Computed values

- amorphous CaMgSi2O6, reaction Ca-O + NH3 → Ca-NH2 + H-O of one molecule with one Ca-O bond, at the bond with the lowest transition state found: rev-vdW-DF2 on r²SCAN+rVV10 geometries (remark: barely checked against measurements; a learned potential made the glass; probably about 0.2 eV too low, to judge by coupled cluster on molecules; the search is unsure in glasses with a metal; the attacked bond doesn't fully break; includes the molecule's move from another atom, where it may react more easily) barrier height from the molecule's lowest-energy configuration adjacent to the bond 1.10 eV
- O vacancy decorated with 2 H atoms near the (001) interface of monoclinic HfO₂ on amorphous SiO₂, d = 0.2 Å from interface 1 into m-HfO₂: HSE06 hybrid DFT (remark: one site in one model; includes a wider rearrangement of the stack; not checked against measurements) EB (positive = exothermic binding) from 2 atomic H, same charge +1 on both sides of the reaction 5.30 eV
- reaction Al(CH3)2Cl* → Al(CH3)Cl* + CH3* on Al-terminated RuAl(100) precovered with 3.1 (Cp) per nm², slab area 1.61 × 10⁻¹⁴ cm² per cell: harmonic transition-state theory on rev-vdW-DF2 (remark: this method missed its lab check on clean surfaces' barriers; the saddle has no imaginary mode on a rigid slab; may be too fast, as any rise to the separated fragments isn't counted) lg(k_fwd/s⁻¹) at 200 °C -1.7, lg(k_fwd/s⁻¹) at 300 °C 0.6, lg(k_fwd/s⁻¹) at 400 °C 2.2
- interstitial O in a stack of amorphous HfO2 and amorphous SiO2 between TiN(001) electrodes with 1.7 more O per nm², 10.9 Å from the electrode's outer plane at interface 2 (with the amorphous SiO2) and 0.1 Å from the boundary between the oxides, in the amorphous HfO2, 8.6×10¹³ per cm²: LAK (remark: one site in one model; the defect moves or rebonds away from this site; includes a wider rearrangement of the stack; a lone defect's would differ; only one void was searched; not checked against measurements) defect formation energy, EF set by the metal electrode, μ from the total energy of the O₂ molecule -4.29 eV
- ordered Hf₀.₅Zr₀.₅O₂ (Pc), Ga substitutional on Hf next to a W substitutional on Hf, polar orthorhombic phase, Hf and Zr in alternate (001) planes, charge -1, spin 1, about C1 symmetry, nucleus: O with 1 W at 2.05 Å, 1 Hf at 2.11 Å and 1 Zr at 2.15 Å, 2.05 Å from the atom with the most spin: HSE06 hybrid DFT ¹⁷O A-tensor eigenvalue of smallest magnitude -0.42 MHz, intermediate-magnitude principal value of the ¹⁷O hyperfine tensor 0.80 MHz, principal component of A(¹⁷O) with the largest absolute value 7.22 MHz, A_iso^core(¹⁷O) 1.74 MHz
- (101) surface of α-cristobalite SiO₂ with 4.9 Q³ silanols/nm², band of the Si-O stretch of OH bonded to Si (mixed with the motion of the slab's own bonds; 2 modes per cell) at the reacting site before the step O-HfBr3* + NH3 → O-HfBr2(NH2)* + HBr (earlier: HfBr4 binds at O-H and loses Br as HBr), computational cell 1.6 nm² in area: rev-vdW-DF2 mean bond distance of the stretching bonds 1.629 Å
- amorphous 4:1:1 indium-gallium-zinc oxide, O atom (bonded to 4 In; 3.10 Å from the defect) at an O vacancy holding one H (charge -1; as H on metal; the missing O was bonded to 4 In; nearest metals In at 1.9 Å, In at 1.9 Å, In at 2.2 Å, In at 2.7 Å and In at 3.9 Å): r2SCAN meta-GGA (remark: such values missed their lab check; a learned potential made the glass; it may ionize in a larger cell; metals trap two of the electrons, and in HSE06 such forms are almost never as stable as charge +1) oxygen-17 quadrupolar coupling C_Q -3.36 MHz, EFG asymmetry parameter η 0.52
- elementary step CCCH(O)O* + * → HCOO* + C2* on Ir(100): rev-vdW-DF2 (remark: not checked against measurements) ΔE_rxn (species adsorbed separately) -0.76 eV